Computed values

A Be-for-Al substitution next to a Ti-for-Al substitution in AlN (aluminum nitride) (charge -1, spin 1/2, about Cs symmetry, nucleus: Al with 4 N at 1.87 to 1.92 Å, 3.26 Å from the atom with the most spin, mean of 2 alike) was studied in r²SCAN on HSE06 geometries, where its spin density integrated over the atom's Voronoi cell equals 0.006 electrons.
Within DD-PBE0 on HSE06 geometries, a N-for-O substitution next to an interstitial Li atom in alpha-quartz silica (#154) (charge -1, spin 1/2, about C1 symmetry, nucleus: Si with 4 O at 1.66 to 1.74 Å, with the most spin) (remark: this charge is never the stable one) is found to have a spin density integrated over the atom's Voronoi cell of 0.518 electrons.
Within DD-PBE0 on HSE06 geometries, a Sc-for-Si substitution in β-silicon nitride (charge 0, spin 1/2, about Cs symmetry, nucleus: Si with 4 N at 1.71 to 1.74 Å, 1.74 Å from the atom with the most spin, the lower in isotropic coupling's size of 2 such) is found to have a spin density integrated over the atom's Voronoi cell of 0.004 electrons.
A Si-for-Hf substitution next to a Zr-for-Hf substitution in HfO2 (hafnium oxide) (#29) (charge +1, spin 1/2, about C1 symmetry, nucleus: Hf with 7 O at 2.05 to 2.32 Å, 3.54 Å from the atom with the most spin) was studied in r²SCAN on HSE06 geometries (remark: the electron may be partly the host's own), where its spin density integrated over the atom's Voronoi cell equals -0.002 electrons.
A Pt-for-Ga substitution in GaAs (gallium arsenide) (charge 0, spin 3/2, about Td symmetry, nucleus: Ga with 4 As at 2.45 to 2.46 Å, 8.01 Å from the atom with the most spin, mean of 12 alike) was studied in HSE06 (remark: the ground state is unsure), where its spin density integrated over the atom's Voronoi cell equals 0.007 electrons, its integrated s spin density inside the atomic PAW sphere equals 0.001 electrons, its p-orbital spin population in the atom's PAW sphere equals 0.004 electrons and its d contribution to the site's PAW-sphere spin magnetisation equals 0.001 electrons.
Within PBEsol on HSE06 geometries, a Cu-for-Ga substitution in GaP (gallium phosphide) (charge -1, spin 1/2, about C1 symmetry, nucleus: P with 4 Ga at 2.36 to 2.38 Å, 5.89 Å from the atom with the most spin, mean of 2 alike) is found to have a spin density integrated over the atom's Voronoi cell of 0.027 electrons.
Within r²SCAN on HSE06 geometries, F on O's site in ZrSiO4 (I41/amd) (charge 0, spin 1/2, about Cs symmetry, nucleus: Zr with 7 O at 2.12 to 2.34 Å, with the most spin) (remark: this charge is never the stable one) is found to have a spin density integrated over the atom's Voronoi cell of 0.611 electrons.
A Si-for-Al substitution next to a Zn-for-Al substitution in corundum (alumina) (charge -1, spin 1/2, about C1 symmetry, nucleus: O with 1 Si at 1.74 Å and 3 Al at 1.88 to 2.09 Å, 1.74 Å from the atom with the most spin) was studied in r²SCAN on HSE06 geometries (remark: this charge is never the stable one), where its spin density integrated over the atom's Voronoi cell equals 0.051 electrons.
A B-for-In substitution next to an interstitial H atom in InP (indium phosphide) (charge 0, spin 1/2, about C3v symmetry, nucleus: In with 4 P at 2.54 to 2.55 Å, 2.54 Å from the atom with the most spin, mean of 3 alike) was studied in DD-PBE0 on HSE06 geometries (remark: this charge is never the stable one), where its spin density integrated over the atom's Voronoi cell equals 0.008 electrons.
A substitutional Cd atom in Ge (germanium) (at the measured lattice, charge -1, spin 1/2, about Cs symmetry, nucleus: Ge with 4 Ge at 2.44 to 2.46 Å, 6.25 Å from the atom with the most spin, mean of 2 alike) was studied in DD-PBE0 on HSE06 geometries (remark: probably depends on the cell's size; sensitive to the k-mesh), where its spin density integrated over the atom's Voronoi cell equals 0.025 electrons.
An As-for-Si substitution next to a F-for-C substitution in 4H-silicon carbide (4H polytype, charge +1, spin 1/2, on the hexagonal site of Si and the quasi-cubic site of C, about C1 symmetry, nucleus: F with 2 Si at 1.77 Å, part of the defect, 2.59 Å from the atom with the most spin) was studied in r²SCAN on HSE06 geometries, where its spin density integrated over the atom's Voronoi cell equals 0.067 electrons.
Within r²SCAN on HSE06 geometries, a Tc-for-Ga substitution in InGaZnO4 (IGZO) (#10) (Ga and Zn ordered in rows, charge +1, spin 3/2, about Cs symmetry, nucleus: In with 6 O at 2.13 to 2.23 Å, 3.66 Å from the atom with the most spin, mean of 2 alike) is found to have a spin density integrated over the atom's Voronoi cell of 0.005 electrons.
Within PBEsol on HSE06 geometries, an interstitial Mo atom in GaN (gallium nitride) (charge +1, spin 1/2, about C3v symmetry, nucleus: Ga with 4 N at 1.92 to 2.00 Å and 1 Mo at 2.69 Å, 2.69 Å from the atom with the most spin, mean of 3 alike) is found to have a spin density integrated over the atom's Voronoi cell of 0.007 electrons.
Within r²SCAN on HSE06 geometries, Ti on C's site in C (Fd-3m) (charge +1, spin 1/2, about C1 symmetry, nucleus: C with 4 C at 1.52 to 1.55 Å, 3.86 Å from the atom with the most spin, the lower in isotropic coupling's size of 2 such) is found to have a spin density integrated over the atom's Voronoi cell of 0.023 electrons.
A S-for-O substitution in rutile tin dioxide (#136) (charge +1, spin 1/2, about C2v symmetry, nucleus: Sn with 6 O at 2.06 to 2.10 Å, 3.75 Å from the atom with the most spin, mean of 2 alike) was studied in HSE06 (remark: this charge is never the stable one), where its spin density integrated over the atom's Voronoi cell equals -0.001 electrons.
A Tc-for-Ge substitution in rutile germanium dioxide (#136) (charge +1, spin 1, about C2h symmetry, nucleus: Tc with 6 O at 1.91 to 1.94 Å, part of the defect and with the most spin) was studied in r²SCAN on HSE06 geometries (remark: the ground state is unsure), where its spin density integrated over the atom's Voronoi cell equals 1.541 electrons.
Os on Zr's site in monoclinic ZrO2 (P21/c) (charge -1, spin 1/2, about C1 symmetry, nucleus: Zr with 7 O at 2.04 to 2.29 Å, 3.34 Å from the atom with the most spin) was studied in PBEsol on HSE06 geometries, where its spin density integrated over the atom's Voronoi cell equals 0.002 electrons.
Within HSE06, an Au-for-Si substitution in zinc-blende GeSi (#216) (an ordered alloy, charge 0, spin 1/2, about Cs symmetry, nucleus: Si with 4 Ge at 2.35 to 2.40 Å, 4.78 Å from the atom with the most spin) (remark: not the lowest state that a search found; the ground state is unsure; sensitive to the k-mesh) is found to have a spin density integrated over the atom's Voronoi cell of -0.011 electrons, an integrated s spin density inside the atomic PAW sphere of -0.001 electrons and a p-orbital spin population in the atom's PAW sphere of -0.005 electrons.
Al on Zr's site next to C on O's site in HfZrO4 (Pc) (polar orthorhombic phase, Hf and Zr in alternate (001) planes, charge 0, spin 1/2, on the O site with 1 Hf and 2 Zr at a mean 2.11 Å, about C1 symmetry, nucleus: Hf with 7 O at 2.03 to 2.84 Å and 1 C at 2.31 Å, 2.31 Å from the atom with the most spin) was studied in PBEsol on HSE06 geometries, where its spin density integrated over the atom's Voronoi cell equals 0.004 electrons.
A Cu-for-La substitution in hexagonal lanthanum oxide (#164) (charge +1, spin 1/2, about C1 symmetry, nucleus: La with 7 O at 2.33 to 2.78 Å, 2.78 Å from the atom with the most spin) was studied in DD-PBE0 on HSE06 geometries (remark: a lower, rearranged state exists), where its spin density integrated over the atom's Voronoi cell equals -0.005 electrons.
Within HSE06, a Hf-for-In substitution next to an In vacancy in c-indium oxide (charge -1, spin 1/2, on the In site with 6 O at a mean 2.18 Å and the In site with 6 O at a mean 2.19 Å, about C1 symmetry, nucleus: Hf with 6 O at 1.97 to 2.24 Å, part of the defect, 5.39 Å from the atom with the most spin) (remark: this charge is never the stable one) is found to have a spin density integrated over the atom's Voronoi cell of 0.000 electrons.
A substitutional In atom next to an interstitial Ni atom in Si (silicon) (charge 0, spin 1/2, about Cs symmetry, nucleus: Si with 4 Si at 2.34 to 2.36 Å, 4.51 Å from the atom with the most spin, mean of 2 alike) was studied in DD-PBE0 on HSE06 geometries, where its spin density integrated over the atom's Voronoi cell equals 0.023 electrons.
Within PBEsol on HSE06 geometries, vanadium (V, which isn't a vacancy) on Hf's site in HfSiO4 (I41/amd) (charge 0, spin 1/2, about D2d symmetry, nucleus: Si with 4 O at 1.63 Å, 2.94 Å from the atom with the most spin, mean of 2 alike) is found to have a spin density integrated over the atom's Voronoi cell of 0.000 electrons.
Within DD-PBE0 on HSE06 geometries, a vanadium-for-Ti substitution in rutile titanium dioxide (#136) (charge -1, spin 1, about D2h symmetry, nucleus: V with 6 O at 2.00 to 2.01 Å, part of the defect and with the most spin) is found to have a spin density integrated over the atom's Voronoi cell of 1.750 electrons.